First-principles data

- BiSbSeTe2 (R3m), sheet, 1 layer: LDA electron affinity (EA) 4.43 eV
- Al2O3 (R3m), (11-20) surface, 7.5 Å film: PBE electron affinity (EA) 3.27 eV [measured: Al2O3 (amorphous): electron affinity = 3 eV]
- rhombohedral ZnCdMg2O4 (No. 160), (11-20) surface, 4.7 Å film: PBE electron affinity (EA) 4.08 eV
- trigonal Mn2SSe (No. 156), (11-20) surface, 4.0 Å film: vdW-DF2 (remark: not the ground state) electron affinity (EA) 4.77 eV